Q: What does PBEsol+DMFT give for Ti₄Ru₅Al [P4/mmm]?
A: The largest lasting moment of a d shell in the paramagnet is 0.047 μB, the largest instantaneous moment of a d shell is 1.561 μB and the mass enhancement of the quasiparticles is 1.094.

Q: What does PBEsol give for IrPt3Cu2Al3 [Pmm2]?
A: The formation energy is -0.2 eV per atom.

Q: What does SevenNet-0 (machine-learned potential) give for V2Mn3Co [R-3m] (remark: without LO-TO splitting)?
A: The highest zone-center phonon is 449 cm⁻¹.

Task: estimate the SCAN+rVV10 result for Cr2BiTe6 [P-31m].
Answer: density of states within about 0.2 eV of the Fermi level 0.504 states/eV per atom, spin polarisation near the Fermi level 10.95 % and largest spin moment on one atom 3.035 μB